Computed values

Q: What does hybrid DFT (HSE06) give for the (110) facet of huanzalaite (magnesium wolframate) (terminated by 2 O over MgW, from the bulk band edges)?
A: The ionization energy is 8.45 eV.

Task: estimate the DFT (r2SCAN) result for the (110) facet of cubic ZnSc3N (#221) (terminated by a half-occupied layer of Sc over ScZnN).
Answer: outer atoms move out from slab middle (Sc) -0.46 Å